heazlewoodite (Ni3S2), (0001) surface, 7.0 Å film; PBE; work function: 5.00 eV
Sc2PtZn(110) slab (Fm-3m, no. 225), 6.9 Å film; PBE; work function: 3.69 eV